Within r²SCAN, a (11-20) slab of Ru2BiO6 [P-31m] (5.2 Å thick) is found to have a workfunction of 5.50 eV.
Within r2SCAN+rVV10, a (10-10) slab of PdSn [P63/mmc] (7.1 Å thick) is found to have a density of states within about 0.2 eV of the Fermi energy of 0.438 states/eV per atom.
Within HSE06, a (101) slab of Sc3Pd2 [P4/mmm] (12.8 Å thick) is found to have a calculated bandgap of 0.00 eV.
Within PBEsol, a Zn_Co center in NbRhCo4 [F-43m] (sublattice concentration 1/16) is found to have a density of states within about 0.4 eV of the Fermi energy of 1.276 states/eV per atom, a spin polarization near EF of -49.53 %, a total spin magnetic moment of the cell of 19.94 μ_B and a largest atomic spin magnetic moment of 1.382 μ_B.
A 2D sheet of Bi2Sb2Ga2Te9 [C2/m] (1-layer) was studied in rVV10, where its energy of cleavage equals 0.44 J m-2.
A Zr_Nb center in NbMo4 [I4/m] (sublattice concentration 1/5) was studied in PBEsol, where its density of states within about 0.4 eV of the Fermi energy equals 0.554 states/eV per atom.
Within r²SCAN, L12 TiIr3 [Pm-3m] is found to have a density of states within about 0.4 eV of the Fermi energy of 0.703 states/eV per atom.
Within HISS, Ca2AlGaAs2O2 [Cm] is found to have a calculated bandgap of 2.72 eV.
Within r²SCAN, a v_P (q = 0) center (site 2 of 2) in Al7P2As3Sb2 [R3m] (56-atom supercell) is found to have an avg. 1NN radial relaxation around the defect (+ outward, − inward) of -0.323 Å and a largest displacement magnitude among host-lattice atoms of 1.132 Å.
Pt3ZnPbSb [Amm2] was studied in BLYP, where its calculated bandgap equals 0.00 eV.
Sr2Ti2AsSbOF2 [I4mm] was studied in SevenNet-0 (machine-learned potential) (remark: without LO-TO splitting), where its highest optical phonon frequency at Γ equals 283 cm-1.
A v_Sb (q = 0) center in B4P2AsSb [R3m] (72-atom supercell) was studied in r²SCAN, where its calculated ε(lowest unoccupied) − ε(highest occupied) equals 0.102 eV.
A (010) slab of Fe2P2O7 [C2/m] (4.0 Å thick) was studied in optPBE-vdW, where its total magnetic moment per atom equals 0.73 μB per atom.
Within r²SCAN, neutral vanadium on the Ru site in VRuCoGa [P4mm] (32-atom supercell) (remark: doubtful: the result may have an error that comes from the set-up or the analysis) is found to have an avg. 1NN radial relaxation around the defect (+ outward, − inward) of -0.005 Å.
Within rev-vdW-DF2, a Pb_Ge center in LaRh6Ge3As [P-6m2] (sublattice concentration 1/9) is found to have a density of states within about 0.4 eV of the Fermi energy of 0.418 states/eV per atom.
Within HISS, a (010) slab of Zr2Ti3N5 [Immm] (6.6 Å thick) is found to have a workfunction of 2.38 eV.